Co2F7 (P-1) by r2SCAN+U => net magnetization 1.00 μ_B/atom
Cs₂HgFe(CN)₆ (Fm3̄m) by r2SCAN+rVV10 => net magnetization 0.00 μ_B/atom